Calculated properties

compound & theory & remark & nearest N neighbor distance at the minimum-energy binding site [angstrom] & elevation above the unadsorbed surface's outermost atom at the energetically lowest site [angstrom] & net Bader charge at the lowest-energy adsorption site [e] & size of the adatom's Hirshfeld spin moment at its lowest-energy binding site [μ_B] \\
\hline
Ru/Pt(111) (single Ru adatom, 0.25 ML N) & r2SCAN+rVV10 & the adatom is metastable, as it's lower once it enters or rearranges the surface; the added element's arrangement is assumed & 1.67 & 0.86 & 0.76 & 0.89 \\